1. p(2×1)-O/Mo(110) (0.5 ML, threefold hollow), N atom (in C9H17N2Zr; bonded to 2 C and Zr) of reacted ZrCp(NMe2)3 (split into C9H17N2Zr (on Mo and O) and C2H6N (on Mo)), coverage 0.89 per nm²: r²SCAN+rVV10 (remark: other products may be lower) shortest N-C bond distance 1.45 Å, distance from N to its farthest bonded C neighbor 1.46 Å, nitrogen–zirconium bond length 2.09 Å, height h above the top non-H atom of the adsorbate-free slab 3.0 Å
2. gaseous SiMe3(StBu), name: (tert-butanethiolato)trimethylsilane: binary-encounter-Bethe (BEB) theory on Hartree-Fock orbitals with an ωB97M-V threshold (remark: not checked against measurements) total electron-impact ionization cross section at 10 eV 0.394 Å², total electron-impact ionization cross section at 12 eV 1.12 Å², total electron-impact ionization cross section at 15 eV 3.34 Å², total electron-impact ionization cross section at 20 eV 9.31 Å², total electron-impact ionization cross section at 30 eV 17.9 Å², total electron-impact ionization cross section at 50 eV 24.8 Å²